W5Te8 (space group C2/m), +0.75% uniaxial strain along [001] by r²SCAN => density of states within about 0.4 eV of the Fermi energy 0.529 states/eV per atom, energy relative to the unstrained structure 0.506 meV/atom, stress along the uniaxial loading direction (positive for tension) 0.868 GPa